DFT results

[r²SCAN] amorphous InGaZnO4 of low density (5.53 g/cm³), Zn atom (bonded to 4 O; 3.15 Å from the defect) at an O vacancy holding one H (charge -1; as H on metal; the missing O was bonded to 2 In and 1 Zn; nearest metals In at 2.0 Å, In at 2.1 Å, Zn at 2.7 Å, Zn at 3.5 Å and In at 3.6 Å) (remark: such values missed their lab check; a learned potential made the glass; it may ionize in a larger cell; metals trap two of the electrons, and in HSE06 such forms are almost never as stable as charge +1): ⁶⁷Zn quadrupolar coupling constant C_Q = -21.2 MHz, η_Q = 0.35